Computed values

At the PBE level, intermetallic Ir2RhCo9 [P-62m] shows a cell volume per atom of 12.0 Å^3/atom.
According to PET-MAD-S 1.6 (machine-learned potential), GaAlNP [R3m] has a cell volume per atom of 15.5 Å^3/atom.
According to PBE, zinc-blende Si0.5Ge0.5 has a cell volume per atom of 22.1 Å^3/atom.
According to SevenNet-0 (machine-learned potential), lead zirconium titanium oxide (Pb2ZrTiO6) [I4mm] has a cell volume per atom of 14.2 Å^3/atom.
According to PBE, titanium silicide (TiSi) [Cmmm] has a cell volume per atom of 14.6 Å^3/atom.
At the PBE level, yttrium gallium oxide (YGaO3) [R-3c] shows a cell volume per atom of 11.4 Å^3/atom.
According to PBEsol, KLiTaNbO6 [R3] has a cell volume per atom of 12.4 Å^3/atom.
At the EAM (force field) level, intermetallic Pd5Au3 [I4/mmm] shows a cell volume per atom of 15.6 Å^3/atom.